DFT results

AlSb, hole carriers
functional: HSE06 + SOC
highest power factor over relaxation time (with a coefficient of at least 100 microvolt per K, 600 K): 17 ×10¹⁰ W/(m K² s)
highest power factor over relaxation time (with a coefficient of at least 100 microvolt per K, 900 K): 37 ×10¹⁰ W/(m K² s)

Ba4Cu2O7 (No. 14), for T = 600 K
functional: DFT-r2SCAN
lattice thermal conductivity: 2.0 W/(m K)
isotopically pure lattice thermal conductivity: 2.0 W/(m K)
lattice thermal conductivity in 100 nm grains: 1.6 W/(m K)
lattice thermal diffusivity: 0.81 mm²/s
isochoric heat capacity: 2.47 MJ/(m³ K)
heat capacity weighted anharmonic linewidth percent of frequency: 7.0

Al(SO4)F (C2/c), at 600 K
functional: DFT-r2SCAN
lattice thermal conductivity (a): 3.4 W/(m K)
lattice thermal conductivity (b): 3.2 W/(m K)
lattice thermal conductivity (c): 4.0 W/(m K)

ClHSc (No. 166), hole carriers
functional: r2SCAN + SOC
remark: The undoped crystal's own electrons and holes change the coefficient by 10 μV/K or more up to 10²⁰ per cm³ at 300 K, up to 10²¹ at 600 K and up to 10²¹ at 900 K, and the second set's often at heavier doping and lower temperature too. Those values, of which some even have their sign reversed, hang on the overlap, and on giving electrons and holes the same relaxation time. r2SCAN can close a real gap. HSE06 gives these bands no gap
Seebeck coefficient at 300 K (doping 1e+18 per cm³): -31 μV/K
Seebeck coefficient at 300 K (doping 1e+19 per cm³): -31 μV/K
Seebeck coefficient at 300 K (doping 1e+20 per cm³): -30 μV/K
Seebeck coefficient at 300 K (doping 1e+21 per cm³): 9 μV/K

Al5Mo (No. 182)
functional: r2SCAN + SOC
remark: The undoped crystal's own electrons and holes change the coefficient by 10 μV/K or more up to 10²¹ per cm³ at 300 K, up to 10²¹ at 600 K and up to 10²¹ at 900 K, and the second set's often at heavier doping and lower temperature too. Those values, of which some even have their sign reversed, hang on the overlap, and on giving electrons and holes the same relaxation time. HSE06 gives these bands no gap
undoped conductivity over relaxation time (300 K): 290 ×10¹⁸ per Ω m s
undoped conductivity over relaxation time (600 K): 290 ×10¹⁸ per Ω m s
undoped conductivity over relaxation time (900 K): 290 ×10¹⁸ per Ω m s

Sr2Bi2Te5 (P-3m1), at 600 K
functional: r2SCAN+rVV10
cubic forces at classical thermal displacements percent of harmonic: 30
four phonon percent of heat carrying phonons scattering: 14
tunnelling percent of conductivity: 20

OSeTh (No. 129)
functional: r2SCAN + SOC
remark: The undoped crystal's own electrons and holes change the coefficient by 10 μV/K or more up to 10¹⁸ per cm³ at 900 K, and the second set's often at heavier doping and lower temperature too. Those values hang on the gap, and on giving electrons and holes the same relaxation time. r2SCAN usually makes a gap too narrow. HSE06 gives these bands a gap of 1.36 eV
undoped Seebeck coefficient (a, 600 K): -104 μV/K
undoped Seebeck coefficient (a, 900 K): -113 μV/K
undoped Seebeck coefficient (c, 600 K): 134 μV/K
undoped Seebeck coefficient (c, 900 K): 102 μV/K

C14H26N2O12Zn (P-1), electrons
functional: r2SCAN + SOC
remark: The electrons are so heavy that they may hop rather than move in bands, which the calculation assumes
Seebeck coefficient at 300 K (doping 1e+18 per cm³): -708 μV/K
Seebeck coefficient at 300 K (doping 1e+19 per cm³): -510 μV/K
Seebeck coefficient at 300 K (doping 1e+20 per cm³): -310 μV/K
Seebeck coefficient at 300 K (doping 1e+21 per cm³): -99 μV/K